* AlRh (R-3m, rhombohedral): GGA-PBEsol volume 13.8 Å³ per atom